Simulation summary

crystal; symmetry; method; remark; result
hexagonal Ta4AlC3(0001) on top of cubic TaN(100); -; r2SCAN+rVV10; -; "work of interfacial separation 3.36 J/m²; minimum interfacial distance 2.20 angstrom; contact potential difference Φ(Ta4AlC3) − Φ(TaN) 1.80 eV"
Bi2Se3 on MgPSe3; -; r2SCAN+rVV10 with HSE06 band edges; -; conduction band lineup (Bi2Se3 measured from MgPSe3) -1.82 eV
rhombohedral Ba3Nb2O8(01-12) on top of rhombohedral Cs2O(10-14), coincidence cell 2; -; r2SCAN+rVV10; -; "work of interfacial separation 0.792 J/m²; minimum interfacial distance 2.28 angstrom; interfacial dipole shift 0.969 eV"
CsCl-type NdCd(100) on top of hexagonal ZnO(11-20); -; r2SCAN+rVV10; this method failed a lab check: work of separation; work of interfacial separation 2.96 J/m²
bcc V(110) contact on orthorhombic SiS2(010), coincidence cell 3; -; r2SCAN+rVV10 with HSE06 band edges; this method failed a lab check: a barrier's change between two metals on one substrate; "Schottky barrier Φ_n 1.91 eV; Schottky barrier Φ_p 1.97 eV"
tetragonal Sr3Ti2O7(001) on top of tetragonal Sr2TiO4(001); -; r2SCAN+rVV10; -; "work of interfacial separation 1.80 J/m²; minimum interfacial distance 2.46 angstrom; interfacial dipole shift -0.0814 eV"
α-Pt2Si(101) on top of X1-La2SiO5(100); -; r2SCAN+rVV10; -; "minimum interfacial distance 1.71 angstrom; interfacial dipole shift 2.19 eV"
Pnma NiSi(001) on Pnma SrIn2O4(001); -; r2SCAN+rVV10 with HSE06 band edges; this method failed a lab check: a barrier's change between two metals on one substrate; "Schottky barrier Φ_n 0.317 eV; Schottky barrier Φ_p 3.17 eV"
Cmc21 Al4CO4(010) on P42/mnm SnO2(101); -; r2SCAN+rVV10; -; "work of interfacial separation 2.14 J/m²; minimum interfacial distance 1.81 angstrom; interfacial dipole shift -0.0199 eV"
AlAs–AlAsSb (31.25% Sb) heterointerface on a (001) AlAs0.6875Sb0.3125 substrate; -; HSE06 + SOC; -; "conduction band lineup (AlAs0.6875Sb0.3125 measured from AlAs) 0.192 eV; valence band lineup (AlAs measured from AlAs0.6875Sb0.3125) -0.334 eV; computed band gap of AlAs 1.74 eV; computed band gap of AlAs0.6875Sb0.3125 1.60 eV"
rhombohedral Al2O3(01-12) deposited on orthorhombic BeSiN2(010); -; r2SCAN+rVV10 with HSE06 band edges; -; "valence band lineup (Al2O3 measured from BeSiN2) -1.67 eV; conduction band lineup (Al2O3 measured from BeSiN2) 0.0234 eV"
Pmn21 Cu2MgSiSe4(010) on R-3m Bi2Te3(0001); -; r2SCAN+rVV10 with HSE06 band edges; -; "valence band lineup (Cu2MgSiSe4 measured from Bi2Te3) -0.276 eV; conduction band lineup (Cu2MgSiSe4 measured from Bi2Te3) 1.58 eV"
P42/mnm TiO2(100) on P213 RuSi(100); -; r2SCAN+rVV10 with HSE06 band edges; -; "valence band lineup (TiO2 measured from RuSi) -2.64 eV; conduction band lineup (TiO2 measured from RuSi) 0.0351 eV"
P63/mmc Sr(10-11) on P63/mmc SrAgP(10-10), fit 2; -; r2SCAN+rVV10; -; "minimum interfacial distance 3.03 angstrom; interfacial dipole shift -0.817 eV"
RuO2 on a Ge(111) substrate; -; r2SCAN meta-GGA; -; specific interface energy γ_i -1.79 J/m²
V3Mo3Ge2; No. 155; r2SCAN+rVV10; -; V/N 14 Å3/atom
orthorhombic AlTaO4(001) on top of TiO2(101) [P42/mnm], coincidence cell 2; -; r2SCAN+rVV10; -; "work of interfacial separation 2.77 J/m²; minimum interfacial distance 1.88 angstrom; interfacial dipole shift 0.791 eV"
BaMgO2; No. 152; r2SCAN meta-GGA; -; computed minimum direct energy gap 3.88 eV
tetragonal Sn(100) on top of orthorhombic LaScO3(100), coincidence cell 2; -; r2SCAN+rVV10; this method failed a lab check: work of separation; work of interfacial separation 0.819 J/m²
cubic LaZn(110) on top of hexagonal La(0001); -; r2SCAN+rVV10; -; "work of interfacial separation 1.64 J/m²; minimum interfacial distance 3.03 angstrom; contact potential difference Φ(LaZn) − Φ(La) -0.220 eV"
Sm0.9Nb0.1O1.6/4H-SiC interface; -; r2SCAN with hybrid band edges; "a learned potential made the glass; this method failed a lab check: barrier for electrons; 4f levels left out"; conduction band discontinuity (Sm0.9Nb0.1O1.6 relative to 4H-SiC) -0.167 eV
1L-Sb2Te3/1L-MoTeS; -; HSE06 with r2SCAN's spin-orbit shift; -; "computed band gap of MoTeS 1.49 eV; computed band gap of Sb2Te3 0.718 eV"
tetragonal TaO2(100) on top of scheelite CaWO4(101); -; r2SCAN+rVV10; -; "minimum interfacial distance 2.13 angstrom; interfacial dipole shift 2.27 eV"
RuAl(110) coating on W2C(101); -; r2SCAN+rVV10; -; "work of separation (WoS) 4.07 J/m²; metal–substrate work of adhesion W_a (not exceeding 2σ_metal) 4.07 J/m²; Young contact angle θ_Y 59.6 deg; interface spacing 1.94 angstrom"